Calculated properties

(001)-oriented polar orthorhombic HfO2 (space group Pca2_1) between short-circuited (110)-oriented chromium electrodes, 8 cation planes thick, bcc Cr strained to fit the film, abrupt single-domain model, polarization counted from cubic fluorite / RPBE on r2SCAN+rVV10 geometries (remark: not checked against measurements; the electrode is strained by up to 5.4%; sensitive to spin) / out-of-plane electric field in the film (negative if it opposes the polarization) 0.9 MV/cm
ferroelectric Pca2_1 Hf0.5Zr0.5O2(001) film sandwiched between Ta-terminated TaN(111) electrodes under short-circuit conditions, 8 cation planes thick, ordered alloy, rock-salt TaN strained to fit the film, abrupt single-domain model, polarization counted from cubic fluorite, with 1 O added for each outermost cation at its top interface, polarized toward the top interface / PBEsol on r2SCAN+rVV10 geometries (remark: not checked against measurements; an electrode reconstructed) / out-of-plane electric field in the film (negative if it opposes the polarization) -1.1 MV/cm
(001)-oriented polar orthorhombic HfO2 (space group Pca2_1) between short-circuited (110)-oriented molybdenum electrodes, 8 cation planes thick, bcc Mo strained to fit the film, abrupt single-domain model, polarization counted from cubic fluorite, with 1 O removed for each outermost cation at its top interface, polarized toward the top interface / PBEsol on r2SCAN+rVV10 geometries (remark: not checked against measurements) / out-of-plane electric field in the film (negative if it opposes the polarization) -5.3 MV/cm
a shorted capacitor of polar (Pca21) Hf0.5Zr0.5O2 (001) between W(110) electrodes, 8 cation planes thick, ordered alloy, bcc W strained to fit the film, abrupt single-domain model, polarization counted from cubic fluorite, with 1/2 O added for each outermost cation at its top interface, polarized away from the top interface / r2SCAN+rVV10 (remark: not checked against measurements) / out-of-plane electric field in the film (negative if it opposes the polarization) 2.2 MV/cm
a shorted capacitor of tetragonal (P42/nmc) ZrO2 (100) between Ni(001) electrodes, 8 cation planes thick, clamped to the polar phase's lattice, pseudocubic indices, fourfold axis in the plane along the polar phase's long axis, fcc Ni strained to fit the film, abrupt single-domain model / LDA on r2SCAN+rVV10 geometries (remark: not checked against measurements) / out-of-plane electric field in the film (magnitude) 0.0 MV/cm
a shorted capacitor of wurtzite Al0.67Sc0.33N (0001) between Mo(110) electrodes, 8 cation planes thick, ordered alloy with zigzag chains of the rarer cation, bcc Mo strained to fit the film, single domain, with In in place of all the outermost cations at its top interface, polarized toward the top interface / PBEsol on r2SCAN+rVV10 geometries (remark: not checked against measurements; an interface reacted) / out-of-plane electric field in the film (negative if it opposes the polarization) 1.2 MV/cm
ferroelectric Pca2_1 ZrO2(001) film sandwiched between Ti-terminated TiN(111) electrodes under short-circuit conditions, 8 cation planes thick, rock-salt TiN strained to fit the film, abrupt single-domain model, polarization counted from cubic fluorite, with 1/2 O removed and 1/2 N added for each outermost cation at its top interface, polarized toward the top interface / RPBE on r2SCAN+rVV10 geometries (remark: not checked against measurements; a band edge is near the Fermi level in r2SCAN+rVV10, so carriers may spill into the film) / out-of-plane electric field in the film (negative if it opposes the polarization) -3.3 MV/cm
(001) slab of HfO2 in the monoclinic P21/c phase between shorted Ru(0001) capacitor plates, 8 cation planes thick, clamped to the polar phase's lattice, twofold axis a along the polar phase's long axis, hcp Ru strained to fit the film, abrupt single-domain model / r2SCAN+rVV10 (remark: not checked against measurements; the electrode is strained by up to 6.4%) / out-of-plane electric field in the film (magnitude) 0.1 MV/cm
short-circuited IrAl(110)/Hf0.5Zr0.5O2(001)/IrAl(110) capacitor with a ferroelectric Pca2_1 film, 8 cation planes thick, ordered alloy, CsCl-type IrAl strained to fit the film, abrupt single-domain model, polarization counted from cubic fluorite / RPBE on r2SCAN+rVV10 geometries (remark: not checked against measurements) / out-of-plane electric field in the film (negative if it opposes the polarization) 1.6 MV/cm
a shorted capacitor of tetragonal (P42/nmc) HfO2 (100) between Rh(110) electrodes, 8 cation planes thick, clamped to the polar phase's lattice, pseudocubic indices, fourfold axis in the plane along the polar phase's long axis, fcc Rh strained to fit the film, abrupt single-domain model / PBEsol on r2SCAN+rVV10 geometries (remark: not checked against measurements) / out-of-plane electric field in the film (magnitude) 0.9 MV/cm
(001)-oriented polar orthorhombic Hf0.5Zr0.5O2 (space group Pca2_1) between short-circuited (110)-oriented molybdenum electrodes, 8 cation planes thick, ordered alloy, bcc Mo strained to fit the film, abrupt single-domain model, polarization counted from cubic fluorite, with 1/2 O added and 1/2 H added for each outermost cation at its top interface, polarized away from the top interface / r2SCAN+rVV10 (remark: not checked against measurements) / out-of-plane electric field in the film (negative if it opposes the polarization) -1.5 MV/cm
w-Al0.86B0.14N(0001) capacitor (Ta(111) electrodes, shorted, V = 0), 8 cation planes thick, ordered alloy with zigzag chains of the rarer cation, bcc Ta strained to fit the film, single domain / LDA on r2SCAN+rVV10 geometries (remark: not checked against measurements; an electrode reconstructed; an interface reacted) / out-of-plane electric field in the film (negative if it opposes the polarization) -2.1 MV/cm
(001)-oriented polar orthorhombic HfO2 (space group Pca2_1) between short-circuited (110)-oriented tungsten electrodes, 8 cation planes thick, bcc W strained to fit the film, abrupt single-domain model, polarization counted from cubic fluorite, with 1/2 H added for each outermost cation at its top interface, polarized away from the top interface / RPBE on r2SCAN+rVV10 geometries (remark: not checked against measurements) / out-of-plane electric field in the film (negative if it opposes the polarization) 1.7 MV/cm
short-circuited Ru(0001)/wurtzite AlN(0001)/Ru(0001) capacitor, 8 cation planes thick, hcp Ru strained to fit the film, abrupt single-domain model, with 1/3 N added for each outermost cation at its top interface, polarized toward the top interface / LDA on r2SCAN+rVV10 geometries (remark: not checked against measurements) / out-of-plane electric field in the film (negative if it opposes the polarization) -0.5 MV/cm
hexagonal wurtzite Al0.86B0.14N(0001) slab between the N-terminated (111) surfaces of two TaN electrodes shorted together, 8 cation planes thick, ordered alloy with zigzag chains of the rarer cation, rock-salt TaN strained to fit the film, single domain / RPBE on r2SCAN+rVV10 geometries (remark: not checked against measurements; an electrode reconstructed; an interface reacted) / out-of-plane electric field in the film (negative if it opposes the polarization) 3.6 MV/cm
short-circuited NiSi2(001)/HfO2(001)/NiSi2(001) capacitor with a ferroelectric Pca2_1 film and Ni-terminated electrodes, 8 cation planes thick, fluorite-type NiSi2 strained to fit the film, abrupt single-domain model, polarization counted from cubic fluorite / LDA on r2SCAN+rVV10 geometries (remark: not checked against measurements; the electrode is strained by up to 6.7%) / out-of-plane electric field in the film (negative if it opposes the polarization) 2.9 MV/cm
PbTiO3(001) slab in the tetragonal P4mm phase between two O-terminated IrO2(110) contacts held at equal potential, 11 cation planes thick, ending in PbO, rutile IrO2 strained to fit the film, single domain / LDA on r2SCAN+rVV10 geometries (remark: not checked against measurements; an electrode reconstructed; an interface reacted) / out-of-plane electric field in the film (negative if it opposes the polarization) -1.6 MV/cm
PbZr0.5Ti0.5O3(001) slab in the tetragonal P4mm phase between two O-terminated IrO2(101) contacts held at equal potential, 11 cation planes thick, ending in PbO, ordered alloy, rutile IrO2 strained to fit the film, single domain / TASK on r2SCAN+rVV10 geometries (remark: not checked against measurements; the electrode is strained by up to 5.9%; an interface reacted) / out-of-plane electric field in the film (negative if it opposes the polarization) -2.8 MV/cm
(001)-oriented polar orthorhombic Hf0.5Zr0.5O2 (space group Pca2_1) between short-circuited (110)-oriented niobium electrodes, 8 cation planes thick, ordered alloy, bcc Nb strained to fit the film, abrupt single-domain model, polarization counted from cubic fluorite / RPBE on r2SCAN+rVV10 geometries (remark: not checked against measurements) / out-of-plane electric field in the film (negative if it opposes the polarization) -0.1 MV/cm
a shorted capacitor of wurtzite Al0.67Sc0.33N (0001) on Pt(111) and under W-ended WN(0001), 8 cation planes thick, ordered alloy with zigzag chains of the rarer cation, fcc Pt and NiAs-type WN strained to fit the film, abrupt single-domain model, polarized away from the top interface / LDA on r2SCAN+rVV10 geometries (remark: not checked against measurements) / out-of-plane electric field in the film (negative if it opposes the polarization) 7.6 MV/cm
FE Hf0.5Zr0.5O2(111) (Pca2_1) between (111)-oriented rhodium plates with no voltage across them, 10 cation planes thick, ordered alloy, fcc Rh strained to fit the film, abrupt single-domain model, polarization counted from cubic fluorite / LDA on r2SCAN+rVV10 geometries (remark: not checked against measurements) / out-of-plane electric field in the film (negative if it opposes the polarization) 0.3 MV/cm
w-Al0.67Sc0.33N(0001) capacitor (Pt(111) electrodes, shorted, V = 0), 8 cation planes thick, ordered alloy with zigzag chains of the rarer cation, fcc Pt strained to fit the film, single domain, with 1/3 O added for each outermost cation at its top interface, polarized toward the top interface / RPBE on r2SCAN+rVV10 geometries (remark: not checked against measurements; an interface reacted) / out-of-plane electric field in the film (negative if it opposes the polarization) -3.7 MV/cm
ferroelectric Pca2_1 HfO2(001) film sandwiched between Ti-terminated TiN(111) electrodes under short-circuit conditions, 8 cation planes thick, rock-salt TiN strained to fit the film, abrupt single-domain model, polarization counted from cubic fluorite, with 1/2 O removed for each outermost cation at its top interface, polarized toward the top interface / TASK on r2SCAN+rVV10 geometries (remark: not checked against measurements) / out-of-plane electric field in the film (negative if it opposes the polarization) -5.6 MV/cm
(001)-oriented polar orthorhombic HfO2 (space group Pca2_1) between short-circuited (111)-oriented aluminum electrodes, 8 cation planes thick, fcc Al strained to fit the film, abrupt single-domain model, polarization counted from cubic fluorite / TASK on r2SCAN+rVV10 geometries (remark: not checked against measurements; the electrode is strained by up to 7.3%) / out-of-plane electric field in the film (negative if it opposes the polarization) 1.6 MV/cm
short-circuited Ru(0001)/wurtzite Al0.67Sc0.33N(0001)/Ru(0001) capacitor, 8 cation planes thick, ordered alloy with zigzag chains of the rarer cation, hcp Ru strained to fit the film, abrupt single-domain model, with 2/3 N added for each outermost cation at its top interface, polarized away from the top interface / TASK on r2SCAN+rVV10 geometries (remark: not checked against measurements) / out-of-plane electric field in the film (negative if it opposes the polarization) -5.3 MV/cm